DFT results

Y3Rh2PdSn3 in P-62m / PBEsol + spin-orbit coupling / phonon energy at 50% accumulation of the 77 K electrical resistivity: 11 meV